{"compound": "amorphous Ga-Zn oxide (Ga:Zn = 1:2)", "system": "O atom (bonded to 2 Ga and 1 Zn; 2.71 Å from the defect) at interstitial H (charge -1; as a hydroxyl; nearest metals Ga at 2.4 Å, Zn at 2.5 Å, Zn at 2.5 Å, Zn at 2.6 Å and Zn at 3.0 Å)", "method": "DFT (r2SCAN)", "remark": "such values missed their lab check; a learned potential made the glass; it may ionize in a larger cell; metals trap two of the electrons, and in HSE06 such forms are almost never as stable as charge +1", "electric quadrupole coupling constant C_Q of the O-17 nucleus [MHz]": 5.08, "EFG asymmetry parameter η": 0.23}
{"compound": "rutile cell of 8 TiO₂ formula units with 2 Ti replaced with Y and 1 O atom removed", "system": "(110) film with in-plane lattice fixed to MoO₂, most favorable arrangement found, C2 symmetry, a ≤ b in the ideal rutile frame", "method": "DFT (PBEsol)", "remark": "not checked against measurements; the rutile cell is partly reconstructed; functionals give different space groups; for one orientation of the dopants", "unit cell parameter a [Å]": 5.160, "cell parameter along the b axis [Å]": 5.160, "unit cell parameter c [Å]": 2.779, "cell volume divided by the number of formula units [Å³]": 36.15, "max. cell-angle deviation from 90° [°]": 12.2}
{"compound": "bare Co(0001)", "system": "surface Co atom (bonded to 9 Co, and to C of the adsorbate; 0.1 Å above the adsorbate-free surface's top heavy atom; one of 2 alike) beside intact adsorbed aniline, coverage 1.19 per nm²", "method": "r2SCAN on r2SCAN+rVV10 geometries", "Co Bader charge (ground state) [e]": 0.11, "q_Bader(Co) with the core hole (hole charge included) [e]": 0.00, "Co local magnetic moment (spin part, ground state) [μ_B]": 1.67, "on-site spin magnetic moment μs of Co (XPS final state, with core hole) [μ_B]": 0.38}
{"compound": "gaseous AsF2⁻", "system": "anion of: arsenic difluoride", "method": "ωB97M-V//ωB97X-D3(BJ)", "lowest-energy spin multiplicity": 1}